DFT results

## triclinic Cu15O12(AsO4)2 [P-1]
r2SCAN results
bulk modulus: 150 GPa

## monoclinic Fe3Rh4 [C2/m]
r2SCAN results
bulk modulus: 210 GPa

## rhombohedral Mn3MoO6 [R3]
r2SCAN results
bulk modulus: 137 GPa

## orthorhombic La2Er2Mg2InAl [Fmm2]
r2SCAN results
bulk modulus: 47 GPa

## Zr2NiGe2 [C2/m]
r2SCAN results
bulk modulus: 151 GPa

## tetragonal Hf3FeCo2N [P4mm]
r2SCAN results
bulk modulus: 166 GPa

## tetragonal Ta3W [P4/nmm]
r2SCAN results
bulk modulus: 225 GPa

## triclinic MgSn18S41 [P1]
r²SCAN+rVV10 results
bulk modulus: 28 GPa

## Ni3Pd13Te2 [C2/m]
r2SCAN results
bulk modulus: 154 GPa

## monoclinic TiO2 [C2]
r2SCAN results
bulk modulus: 61 GPa
experiment: TiO2 (tetragonal): bulk modulus = 215 GPa (single crystal, adiabatic, ultrasonic)

## CuNiF6 [P-1]
r²SCAN+U results
bulk modulus: 57 GPa

## HfNbMn4 [R3m]
r2SCAN results
bulk modulus: 77 GPa

## tetragonal MnAlN2 [I-42d]
r2SCAN results
bulk modulus: 181 GPa

## orthorhombic Ti2P [Pnnm]
r2SCAN results
bulk modulus: 156 GPa

## CaCrO3 [Pnma]
r²SCAN+U results
bulk modulus: 194 GPa
experiment: bulk modulus = 189 GPa (perovskite, 298 K, high-pressure x-ray diffraction)

## rhombohedral SiBCP [R3m]
r2SCAN results
bulk modulus: 191 GPa

## trigonal MnAs2O6 [P-31m]
r2SCAN results
bulk modulus: 155 GPa

## orthorhombic Nb2Mn4Si5 [Ibam]
PBEsol results
bulk modulus: 193 GPa

## triclinic NaFe4In5Mo6O32 [P1]
r²SCAN+U results
bulk modulus: 124 GPa

## trigonal RbKZrCl3F3 [P-3]
r2SCAN results
bulk modulus: 13 GPa

## tetragonal Ni6GaAl [P4/mmm]
r2SCAN results
bulk modulus: 203 GPa

## monoclinic Fe2TiO5 [C2/m]
r²SCAN+U results
bulk modulus: 100 GPa

## monoclinic Hf5C4O [C2/m]
r2SCAN results
bulk modulus: 240 GPa

## orthorhombic FeNi4Ga6 [Immm]
r2SCAN results
bulk modulus: 149 GPa

## tetragonal Ag2CdGeTe4 [P-42m]
r²SCAN+rVV10 results
bulk modulus: 46 GPa

## Sr2Mn(CO3)F5 [P21/c]
r²SCAN+U results
bulk modulus: 55 GPa

## antiperovskite Lu3AlC
r2SCAN results
bulk modulus: 95 GPa

## monoclinic OsSbSe [P21]
r²SCAN+rVV10 results
bulk modulus: 145 GPa

## monoclinic KLiHgGe [P21/m]
r2SCAN results
bulk modulus: 13 GPa

## tetragonal Ca2YSe [P4/nmm]
r2SCAN results
bulk modulus: 30 GPa

## cubic CoS2 [Pa-3]
r2SCAN results
bulk modulus: 116 GPa
experiment: bulk modulus = 118.3 GPa (cattierite, single crystal, linear P-V fit to 3.6 GPa, static compression)

## orthorhombic PtSi
r2SCAN results
bulk modulus: 188 GPa